Nb9Ta2 (C2/m) was studied in r2SCAN meta-GGA, where its ε″ (interband, 0.5 eV) equals 29, its ε″ (interband, 0.75 eV) equals 10, its ε″ (interband, 1 eV) equals 8.7, its ε″ (interband, 1.25 eV) equals 11, its ε″ (interband, 1.5 eV) equals 12 and its ε″ (interband, 2 eV) equals 15.
Within r2SCAN meta-GGA, Np3Si2 (P4/mbm) is found to have an intraband plasma frequency of 2.59 eV, an RMS Fermi velocity of 2.79 ×10⁵ m/s, a ρ·λ of 23.8 ×10⁻¹⁶ Ω m², a lowest plasma frequency ωp of 2.21 eV, a maximum plasma energy ħω_p of 3.23 eV and a figure of merit ρλ along the optimal transport axis of 18.8 ×10⁻¹⁶ Ω m².
Within r²SCAN+rVV10, U2YLi3Te6 (C2/m) is found to have a magnitude of the spin contribution to the uranium magnetic moment in the presence of SOC of 2.60 μB.
Within r2SCAN meta-GGA, Zr3Hf5 (Pmm2) is found to have a reflectance at a wavelength of 450 nm of 58 %, a reflectance at a wavelength of 550 nm of 61 %, a reflectance at a wavelength of 633 nm of 58 % and a reflectance at a wavelength of 650 nm of 57 %.
Within r2SCAN meta-GGA, Hf4CoPt (I422) is found to have a magnetization M of 0.00 μ_B/atom.
Within r2SCAN meta-GGA, Eu2NiH6 (I4/mmm) is found to have a density of states at the Fermi level of 0.56 per eV per atom.
Within r2SCAN meta-GGA, Ga2CuRh4Y (P4/mmm) is found to have a volume-normalized absorption cross section of a small nanosphere in water (400–700 nm) of 13 μm²/μm³ and a volume-normalized absorption cross section of a small nanosphere in water (700–1350 nm) of 5.0 μm²/μm³.
Within r2SCAN meta-GGA, europium hydroxide (P63/m) is found to have a mean atomic volume of 9.1 Å3/atom.
Within r²SCAN+rVV10, C13H13FN2OS (P-1) is found to have an EFG tensor eigenvalue Vzz for O of -17.6 ×10²¹ V/m², an O-site field-gradient asymmetry parameter of 0.04, a magnitude of CQ(O) of 10.9 MHz, a highest ν_NQR(O) of 3.26 MHz, an EFG tensor eigenvalue Vzz for S of 20.7 ×10²¹ V/m² and a S-site field-gradient asymmetry parameter of 0.60.
Within r²SCAN+U+rVV10, VRbCl5 (Imm2) is found to have a magnetization of 0.050 T.
lithium nickel fluorosulfate (P-1) was studied in r²SCAN+U shifted to the HSE06 gap, where its long-wavelength refractive index equals 1.62, its electronic dielectric constant equals 2.63, its real part of the complex refractive index at 589 nm equals 1.64, its long-wavelength birefringence equals 0.022, its birefringence at a wavelength of 589 nm equals 0.023 and its Abbe value equals 69.
In5Ni2Ca (Immm) was studied in r2SCAN meta-GGA, where its ⟨V_Bader⟩(Ca) equals 16.4 Å³, its ⟨V_Bader⟩(Ni) equals 18.0 Å³ and its ⟨V_Bader⟩(In) equals 23.9 Å³.